crystal; symmetry; case; method; remark; magnetic moment per atom [Bohr magnetons per atom]
Al6Ga2GdLa; Amm2, #38; -; PBEsol+SOC; -; 0.69
Fe2PdPt; P4/mmm, #123; under biaxial strain of +0.8% in the (001) plane; BLYP+SOC; -; 1.62
AuCFeMn; P2/m, #10; -; DFT (r2SCAN); -; 1.18
BaMn2Sb2; I4/mmm; +2% uniaxial strain along [100]; DFT (LDA); not the ground state; 1.33